formula  space group  theory  calculated band gap [eV]  measured
Rh<sub>4</sub>La<sub>2</sub>P<sub>3</sub>  P-62m  r2SCAN  0.00  -
Hg<sub>2</sub>Mg<sub>2</sub>Te<sub>3</sub>Se  C2  HSE06  1.54  -
Mo<sub>6</sub>BiY<sub>35</sub>O<sub>72</sub>  P1  HSE06  2.75  -
chalcopyrite CdSiSb<sub>2</sub>  -  HSEsol  1.02  -
Gd3Sb5O12  I-43m  HSE06  4.24  -
Ta<sub>2</sub>ThO<sub>7</sub>  C2/m  an optimally tuned hybrid with spin-orbit coupling  4.76  -
BiAg<sub>3</sub>Cl<sub>6</sub>  R-3  HSE06  3.48  -
AlSiCN  P3m1  HSE06+D3  4.43  -
trigonal AgLiSiF6  P-31c, no. 163  HSE06  5.39  -
Ti<sub>3</sub>PtBa<sub>4</sub>O<sub>12</sub>  R-3m  HSE06  3.20  -
Mg(ClO<sub>4</sub>)<sub>2</sub>·2H<sub>2</sub>O  C2/m  HSE06  7.83  -
Li<sub>2</sub>BeSiO<sub>4</sub> (lithium beryllium silicate)  C222<sub>1</sub>  DD-RSH-CAM  10.28  -
ZnMg<sub>2</sub>LaP<sub>3</sub>  P6<sub>3</sub>/mmc  HSE06  1.10  -
pyrargyrite (Ag3SbS3)  R3c  r2SCAN  1.13  band gap 1.8 eV (pyrargyrite)
PdCu<sub>8</sub>Sr<sub>7</sub>O<sub>16</sub>  C2/m  HSE06  2.14  -
ZnBaPF  P4/nmm  HSE06+D3  1.22  -
CdGe<sub>2</sub>O<sub>5</sub>  P-1  DD-RSH-CAM with spin-orbit coupling  5.07  -
In<sub>2</sub>RhY  Cmcm  r2SCAN  0.00  -
rock salt potassium iodide  -  HSE06  4.94  band gap 6.17 eV
TaMnCa<sub>2</sub>O<sub>6</sub>  P-1  HSE06  2.99  -
Ca<sub>8</sub>Ge<sub>7</sub>PO<sub>24</sub>  P-1  r2SCANh  0.00  -
AlZn<sub>2</sub>O<sub>2</sub>N  Pca2<sub>1</sub>  HSE06  3.06  -
Ag<sub>5</sub>Ba  P6/mmm  r2SCAN+rVV10  0.00  -
BaCa<sub>2</sub>As<sub>2</sub>O<sub>8</sub>  C2/c  HSE06  5.81  -